DFT results

Compound & Space group & Method & B$_0$ [GPa] \\
\hline
HgHf$_2$I$_2$Br$_2$ & C2/m, no. 12 & PET-OMAD-S (machine-learned potential) & 15 \\
Sc-Ir-Zn compound Sc$_4$IrZn$_3$ & P4/mmm, no. 123 & GGA-PBEsol & 102 \\
CaZnSe$_2$ (calcium zinc selenide) & R$\bar{3}$m, no. 166 & SG4 & 65 \\
WInO$_4$ (tungsten indium oxide) & P2$_1$/c, no. 14 & GGA-PBEsol & 182 \\
Hf-Ti-Ir compound HfTiIr$_6$ & Fm$\bar{3}$m, no. 225 & GGA-PBEsol & 315 \\
Ru-Pt-Ni compound Ru$_3$PtNi$_2$ & P3m1, no. 156 & GGA-PBEsol & 283 \\
CdHgZn$_2$S$_4$ (cadmium mercury zinc sulfide) & R3m, no. 160 & GGA-PBEsol & 67 \\
Lu$_3$AuO$_6$ (lutetium gold oxide) & P$\bar{1}$, no. 2 & GGA-PBEsol & 164 \\
CdCu$_2$SiSe$_2$Te$_2$ & C2, no. 5 & GGA-PBEsol & 62 \\
Hg$_2$Cd$_2$SeTe$_3$ & Pmm2, no. 25 & rev-vdW-DF2 & 38 \\
Pt$_2$Ti$_2$S$_7$Te & Cm, no. 8 & MACE-MPA-0+D3(BJ) (machine-learned potential) & 53 \\
SnGeS$_3$ & R$\bar{3}$, no. 148 & rVV10 & 36 \\
Be$_2$HF$_3$ & C2, no. 5 & GGA-PBEsol & 14 \\
AgTlTe (silver thallium telluride) & P4/nmm, no. 129 & MACE-MPA-0 (machine-learned potential) & 25 \\
PdWP$_2$ (palladium tungsten phosphide) & P6$_3$/mmc, no. 194 & GGA-PBEsol & 200 \\
Ba2SrSeO6 & Fm-3m & GGA-PBEsol & 116 \\